DFT results

N3 Nb5 V1 (space group Cm) | PBEsol | atomic volume: 12.7 Å³/atom
As2 Ba1 Sr2 (space group P-3m1) | N12 | elastic constant C44: 24.65 GPa | maximum zone-centre vibrational frequency of the computational cell: 150.7 cm⁻¹ | ν (Hill average): 0.288 | speed of sound (longitudinal, polycrystalline): 3.400 km/s | transverse elastic wave velocity in the polycrystal: 1.856 km/s | Debye temperature Θ_D from the average sound velocity: 187.7 K
Cd2HgZnS4 (space group P3m1) | GLLB-SC | CBM effective mass: 0.14 mₑ
Mg1 Se1 Sr1 Te1 (space group R3m) | PBEsol+D3(BJ) (remark: doubtful: it includes the strain energy of another functional's geometry) | enthalpy of formation: -1.43 eV atom⁻¹
Ta3In (space group P4/mmm) | r²SCAN | lattice parameter a: 3.432 Å | cell length c: 6.354 Å | ρ: 14.59 g cm⁻³ | mean nearest-neighbour distance: 2.868 Å | minimum first-shell coordination distance d_min of In: 2.971 Å | distance from indium to the furthest atom in its first coordination sphere: 3.432 Å
ordered In0.75Ga0.25Te (space group R3m) | SG4 | calculated bandgap: 0.15 eV
ordered Cs0.5RbK0.5S (space group P-4m2) | r²SCAN | static ε_r: 6.2
Al4 N1 P3 (space group Amm2) | LDA (remark: doubtful: it includes the strain energy of another functional's geometry) | enthalpy of formation: -0.71 eV atom⁻¹
Zr2N (space group I41/amd) | MS-PBEl | DOS near E_F (about ±0.2 eV): 0.404 states/eV per atom | relative total energy (P42/mnm phase taken as zero): 1.63 meV per atom
Ni2GeO4 (space group Fd-3m), at 8 GPa | PET-OMat-S (machine-learned potential) | atomic volume: 9.9 Å³/atom
Al1 H1 O3 Sr2 (space group I4mm), pressure: 6 GPa | r2SCAN+rVV10 | atomic volume: 12.2 Å³/atom
Ag1 Ca1 La1 Pd1 (space group F-43m) | PBEsol | Debye temperature Θ_D from the average sound velocity: 206.8 K
Ta2Pd (space group P4/nmm), +2.25% shear strain between [001] and [100] | rVV10 | DOS near E_F (about ±0.2 eV): 0.824 states/eV per atom
Ga1 In2 Te3 (space group P-3m1), biaxial ε_∥ = +1%, (0001) plane | r²SCAN | average in-plane stress (tensile positive): 0.570 GPa
ZnSiN2 (space group R-3m) | LDA | harmonic average of the effective mass of holes over crystal directions: 0.668 mₑ
Pb4S3Te (space group Cmmm) | HSE06 | calculated bandgap: 0.59 eV
Rh3 Ta1 Ti4 (space group P4/mmm) | r²SCAN | DOS near E_F (about ±0.2 eV): 0.970 states/eV per atom
Bi1 O6 Ra2 Sc1 (space group Fm-3m) | r²SCAN (remark: doubtful) | CBM effective mass: 0.55 mₑ
Ir1 Pt1 Ta1 Zn1 (space group I-4m2) | PBEsol | minimum optical phonon frequency ω_min at the Γ point (imaginary modes negative): 120.7 cm⁻¹
Ba3 Ca1 Fe1 O9 Ru1 (space group P3m1) | r²SCAN | atomic volume: 13.6 Å³/atom
YScP2 (space group R-3m) | PET-OMAD-S (machine-learned potential) | elastic constant C44: 79.69 GPa | ν (Hill average): 0.229 | speed of sound (longitudinal, polycrystalline): 6.507 km/s | transverse elastic wave velocity in the polycrystal: 3.856 km/s | Debye temperature Θ_D from the average sound velocity: 468.4 K
Hf1 Nb1 V4 (space group F-43m) | r²SCAN | lattice parameter a: 7.201 Å | ρ: 8.452 g cm⁻³ | mean nearest-neighbour distance: 2.688 Å
Al1 Cu2 Ni1 (space group P4/mmm) | PBEsol (remark: without LO-TO splitting) | top zone-centre optical mode: 320 cm⁻¹
Ag2 Ba1 S2 (space group I4/mmm) | PBEsol | Hill shear modulus: 25.34 GPa | Young's modulus (Voigt–Reuss–Hill average): 67.33 GPa | elastic constant C11: 112.4 GPa | elastic constant C12: 41.45 GPa | elastic constant C13: 45.02 GPa